First-principles data

| formula | symmetry | theory | remark | directionally averaged hole effective mass (harmonic mean) [mₑ] |
|---|---|---|---|---|
| trigonal ordered CuAl₀.₅Ga₀.₅O₂ | P3̄1m | PBEsol | doubtful | 4.037 |